Computed values

When monoclinic Nb6O11Ti2 in C2/m is calculated with r2SCAN+U, the net magnetic moment μ is 0.00 μB/atom.

When SrCa2In2N4 in P-3m1 is calculated with r²SCAN, the net magnetic moment μ is 0.00 μB/atom.

When rhombohedral PbSnTe2 in R-3m is calculated with r2SCAN+rVV10, the net magnetic moment μ is 0.00 μB/atom.

We ran r²SCAN on tetragonal GeSrW4 in I4/mmm and found that its net magnetic moment μ is 0.00 μB/atom.

We ran r²SCAN on trigonal Cr2FePtRhTe4 in P3m1 (remark: the magnetic order is undecided) and found that its net magnetic moment μ is 0.42 μB/atom.

We ran r2SCAN+rVV10 on Ag3Ga2P3 in Cmc21 and found that its net magnetic moment μ is 0.00 μB/atom.

When cubic Fe6La12Sn in Im-3 is calculated with r²SCAN, the net magnetic moment μ is 0.00 μB/atom.

When monoclinic Cu5InO4 in C2/c is calculated with r²SCAN, the net magnetic moment μ is 0.00 μB/atom.